First-principles data

We ran HSE06 on Cs1 Cu1 S1 Se1 Te2 in P2_12_12_1 and found that its calculated lowest direct bandgap is 1.69 eV and its calculated band gap with SOC is 1.40 eV.
When CsPbF3 in P4mm is calculated with HSE06, the calculated lowest direct bandgap is 4.40 eV.
When Sc1 Se2 Te2 Y1 in P2_1/c is calculated with HSE06, the calculated bandgap is 1.0 eV.
We ran r²SCAN on the (1 1 0) surface of MgCo2O4 (magnesium cobaltite) in P4_122 and found that its valence band maximum below the vacuum level is 5.0 eV.
When C2 Nb1 W1 in Pmm2 is calculated with r²SCAN, the ρ is 11.37 g/cm3, the cohesive energy E_c is 7.57 eV per atom and the electronic DOS g(E_F) is 0.527 per eV per atom.
We ran TASK on alpha-lanthanum sulfide and found that its calculated E_g,dir^TASK − E_g,fund^TASK is 0.00 eV.
We ran r²SCAN on B4 Co7 Zn1 in Cmmm and found that its magnetization M is 0.0 μ_B/atom.
When Mo1 O6 W1 Y1 in P312 is calculated with r²SCAN, the ρ is 6.70 g/cm3, the decomposition energy ΔE_d (compound minus competing phases) is 103 meV atom⁻¹ and the cohesive energy E_c is 6.48 eV per atom.
We ran a fit to the RPA's screening (on r2SCAN's bands) on Ca1 Cu1 Li1 S4 Si1 in P2_1/c and found that its inverse screening length is 1.25 Å⁻¹.
When the (0 0 1) surface of RuB (ruthenium monoboride) in I4_1md is calculated with r²SCAN, the specific surface energy is 2.3 J/m^2.
When Br5 In1 Sn2 in I4/mcm is calculated with r2SCAN+rVV10, the magnetization M is 0.0 μ_B/atom.
When Ag1 Lu1 Mg2 S4 in Cmmm is calculated with r2SCAN+rVV10, the calculated bandgap is 2.1 eV.
We ran r²SCAN on As1 Na1 Sn1 Zn1 in P2_12_12_1 and found that its cell volume per atom is 23 Å³/atom.
We ran r²SCAN on Mg1 Sb3 Sn2 in P-3m1 and found that its magnetization M is 0.0 μ_B/atom.
When Cu1 O4 Pd3 in Pnnm is calculated with HSE06, the calculated lowest direct bandgap is 1.82 eV and the calculated band gap with SOC is 1.77 eV.
When ordered SiTe0.5S0.5 in P1 (temperature: 900, bands: hse06, carriers: holes, doping: 19) is calculated with strained cells' levels (r2SCAN, without spin-orbit coupling), the hole deformation potential is 2.5 eV.
When Ca3 Cd1 O4 in Pm-3m is calculated with r²SCAN, the ΔE_f is -2.7 eV per atom.
We ran r2SCAN+rVV10 on Cs1 N3 O10 Ti1 in P2_1 and found that its magnetization M is 0.0 μ_B/atom.
We ran perturbation theory (r2SCAN) on In3SbTe3 in Cm (temperature: 600, bands: hse06, carriers: holes, doping: 19) and found that its optical dielectric constant (AMSET input) is 10.2.
When Mg2 Zn1 in Pnnm is calculated with r2SCAN, from the optical spectrum, the plasma frequency of the conduction electrons is 6.64 eV.
We ran r2SCANh on La2 O7 Pt2 in Fd-3m and found that its calculated lowest direct bandgap is 2.54 eV, its ρ is 8.93 g/cm3 and its decomposition energy ΔE_d (compound minus competing phases) is -13 meV atom⁻¹.
We ran Boltzmann equation in r2SCAN on Ag1 Cu2 P1 Se4 in Pmn2_1 (temperature: 300) and found that its average lattice thermal conductivity at room temperature from the Boltzmann transport equation with r2SCAN is 0.80 W/(m K), its smallest principal value of the lattice thermal conductivity tensor at room temperature from the Boltzmann transport equation with r²SCAN is 0.69 W/(m K), its κ_L,max/κ_L,min at room temperature (r2SCAN, BTE) is 1.28, its mean ratio of phonon line width to phonon frequency at room temperature (DFT-BTE, r2SCAN) is 6.20 % and its off-diagonal share of the lattice thermal conductivity at room temperature from r2SCAN Boltzmann transport is 18.03 %.
We ran r²SCAN on B6 Y2 Zr1 in P6/mmm and found that its spin polarization of the current (negative for minority spin) is 0.00 %, its lowest Drude plasma frequency in any crystal direction is 4.61 eV, its maximum directional plasma frequency ω_p,max is 5.04 eV, its ρ_0λ is 13.6 10⁻¹⁶ Ω m², its resistivity × electron MFP, best axis is 12.4 10⁻¹⁶ Ω m² and its (ρλ)_max (worst axis) is 16.7 10⁻¹⁶ Ω m².
We ran r2SCAN+rVV10 on Au1 Ir1 Mg2 Sb2 in P-4m2 and found that its ΔE_f is -0.5 eV per atom.
We ran PBEsol on ordered Sc0.25Al0.75N in Pmn2_1 and found that its ρ is 3.35 g/cm3 and its decomposition energy ΔE_d (compound minus competing phases) is 117 meV atom⁻¹.
When C1 N3 Th4 in Pm-3m is calculated with r²SCAN, the hyperbolic bandwidth is 0.00 eV, the CIELAB chroma is 23, the CIE L* is 59, the CIELAB a* is 12, the color coordinate b* is 19 and the smallest eigenvalue of the plasma frequency tensor is 5.38 eV.
We ran r²SCAN on Al1 N5 Sc2 Zr2 in C2/m (spin-orbit: if heavy) and found that its lowest principal value of ρ_e-ph at room temperature from r2SCAN with any correction for spin-orbit interaction is 18.13 μΩ·cm, its ρ_max/ρ_min over directions (r2SCAN, SOC-corrected where applicable) is 1.23, its Ziman resistivity ρ_e-ph at T = 77 K is 1.10 μΩ·cm, its temperature coefficient of the phonon-limited resistivity at room temperature (r2SCAN, with any spin-orbit correction) is 0.473 % per K, its electron transport relaxation time τ_tr at room temperature (Drude model, r2SCAN, incl. any SOC correction) is 9.9 fs and its plasma frequency (r2SCAN, with any SOC correction) is 5.04 eV.
When BiInSi2Te6 in P312 is calculated with r2SCAN+rVV10, the ΔE_f is -0.3 eV per atom.
When CaAlO(BO3) in Pccn is calculated with r²SCAN, the ΔE_f is -3.1 eV per atom.
When BaZrCl6 in R-3 is calculated with r²SCAN, the clamped-ion permittivity ε_∞ computed with the r2SCAN functional is 3.14.
We ran a learned potential, on a structure that it relaxed and DFT didn't on rhombohedral Lu6MoO12 in R-3 (partner: sapphire(0001), face: (0 0 1)) and found that its MLIP work of adhesion to sapphire(0001) (MLIP-relaxed, not DFT-relaxed) is 1.33 J/m^2, its ratio of work of adhesion on sapphire(0001) to work of cohesion (computed and relaxed with a machine-learning potential, not DFT) is 0.67 and its energy of the interface with α-alumina(0001), calculated and optimised with a machine-learning interatomic potential without DFT relaxation is 1.63 J/m^2.
When Al1 C1 N1 Si1 in P3m1 (temperature: 300, grain: 20) is calculated with r2SCAN+rVV10, the largest eigenvalue of κ_lat (r2SCAN, phonon BTE, T = 300 K) is 329.06 W/(m K), the isotopically pure average lattice thermal conductivity at room temperature (r2SCAN, BTE) is 304.53 W/(m K), the τ_4ph⁻¹/τ_tot⁻¹ for heat-carrying modes (r2SCAN-BTE, T = 300 K) is 1.5 %, the Λ_50 at room temperature (phonon BTE, r2SCAN) is 418.8 nm, the lattice thermal conductivity along the a axis at room temperature from the Boltzmann transport equation with r2SCAN is 329.06 W/(m K) and the r2SCAN lattice thermal conductivity κ_L in the b direction at room temperature from the phonon Boltzmann equation is 329.06 W/(m K).